| Formula | Symmetry | Theory | Mean atomic volume [Å³ per atom] |
|---|---|---|---|
| GeBi2SeTe3 | R3m | rev-vdW-DF2 | 31 |